DFT results

According to vdW-DF2, BaSrLi2S2F2 [P4mm] has an electron effective mass of 0.52 mₑ.
According to LDA, Y4InGaN2 [P-6m2] has a cell volume per atom of 19 Å³ per atom.
According to SOGGA, trigonal ZnHg₅S₂Te₄ [No. 156] (uniaxial [11̄00] strain of +2%, laterally clamped) has a strain energy Es of 2.442 meV per atom and a stress along the uniaxial loading direction (positive for tension) of 1.368 GPa.
At the PBEsol level, tetragonal BiCoRh₂ [No. 139] shows a theoretical E_gap of 0.0 eV.
At the r2SCAN level, orthorhombic ZnPd₂Y [No. 51] shows a cell volume per atom of 19 Å³ per atom.
At the AM05 level, tetragonal GeSiO₄ [No. 113] (-0.8% equibiaxial strain in (001)) shows a harmonic mean of the directional hole effective masses of 1.241 mₑ.
At the PBEsol+DMFT level, orthorhombic Pd₂Nb [No. 71] (uniaxial strain ε = +3% along [100]) shows a largest paramagnetic-state d-shell local moment at long times of 0.137 Bohr magnetons, a largest instantaneous d-electron local moment of 1.773 Bohr magnetons and a quasiparticle mass enhancement factor m*/mb of 1.130.
At the vdW-DF2 level, orthorhombic MoSi₃C₄ [No. 42] (ordered variant in Amm2) shows an average DOS within approximately ±0.4 eV of the Fermi level of 0.514 states/eV per atom.
According to HSE06, CaHfS3 [R-3] has an optical absorption threshold at 10 per micron of 3.514 eV, a R(589 nm) of 18.75 %, an optical constant n at 589 nm of 2.528, an extinction coefficient at 589 nm of 0.000, an optical constant n at 193 nm of 2.333 and an extinction coefficient at 193 nm of 1.129.
According to PBEsol+D3(BJ), In3Al5PAs7 [Pm] has a theoretical E_gap of 1.1 eV.
At the PBEsol level, hcp ruthenium [No. 194] (+0.8% equibiaxial strain in (0001)) (remark: without LO-TO splitting) shows a highest phonon wavenumber at q = 0 (without LO–TO splitting) of 266 1/cm.
At the optPBE-vdW level, orthorhombic IrV₁₁ [No. 71] shows an average DOS within approximately ±0.4 eV of the Fermi level of 1.299 states/eV per atom.
At the HSE06 level, triclinic GaAlMo₄W₂ [No. 1] (remark: doubtful: it includes the strain energy of another functional's geometry) shows an energy per atom referenced to the Pmmm atomic arrangement of -1.178 meV per atom.
At the r2SCAN level, tetragonal BiPd₁₂Mn₂Sb [No. 139] (spin-paired calculation) shows an average DOS within approximately ±0.4 eV of the Fermi level of 1.307 states/eV per atom and a ΔE vs. FM start of 3263 meV per Mn atom.
At the rVV10 level, triclinic C₄H₄Br₂ [No. 2] shows an E_form of -0.1 eV per atom.
According to WC, tetragonal CoIr₃ [No. 139] (uniaxial strain ε = +2% along [001]) has a net spin moment of 0.3 μ_B/atom.
At the PBEsol+D3 level, tetragonal Cd₅SeTe₄ [No. 82] shows an E_form of -0.3 eV per atom.
According to BEEF-vdW, monoclinic Ni₃Pt₄RuSi₄ [No. 6] has an average DOS within approximately ±0.4 eV of the Fermi level of 0.333 states/eV per atom.
According to r2SCAN, cubic inverse perovskite Ca₃GeO (+3% equibiaxial strain in (001)) has a mass density of 3.153 g/cm³, an average distance from each atom to its closest neighbor of 2.577 Å, a d_min(O–first shell) of 2.332 Å, a d_max from O to its first coordination shell of 2.428 Å and a strain perpendicular to the (001) plane of -1.099 %.
According to r2SCAN+rVV10, monoclinic AlNbO4 [C2/m] (+1.6% uniaxial strain along [010], other dimensions held) (remark: doubtful) has an electron effective mass of 1.35 mₑ.
At the r2SCAN level, monoclinic Al₃Cu₂NiHfSc₂ [No. 8] shows a cell volume per atom of 16 Å³ per atom.
At the PBE0-1/3 level, K2ScTlCl6 [R3] (R3 order with 30% unlike pairs) (remark: doubtful: it includes the strain energy of another functional's geometry) shows an energy per atom referenced to the R3-ordered phase with 100% unlike pairs of -1.649 meV per atom.
At the r2SCAN+rVV10 level, tetragonal BiGaIr₂Nb₂ [No. 122] (remark: doubtful) shows a harmonic mean of the directional hole effective masses of 0.525 mₑ.
According to PBEsol, tetragonal SnZnPt₂Ca [No. 129] has a cell volume per atom of 20 Å³ per atom.